Calculated properties

1. O vacancy near the SiO₂/Si₃N₄ interface, 0.2 Å deep in the a-SiO₂ layer measured from interface 2, bonded to 2 Si: HISS (remark: one site in one model; the defect moves or rebonds away from this site; the same calculation in HSE06 missed its lab check) ε(+2/0) − E_VBM, a-Si₃N₄ 0.63 eV